Formula  Case  Functional  Remark  Minimum Mo–Mo bond length [Å]  Maximum Mo–Mo bond length [Å]  Smallest r(Mo–C) to the adsorbed species [Å]  d_max(Mo–C_ads) [Å]
clean (110) surface of molybdenum  surface Mo atom (bonded to 10 Mo, and to 2 C of the adsorbate; 0.1 Å above the adsorbate-free surface's top heavy atom) beside reacted PhSH (split into C6H5S (on Mo) and H (on Mo)), θ = 0.89 nm⁻²  r²SCAN+rVV10  other products may be lower  2.71  3.17  2.23  2.55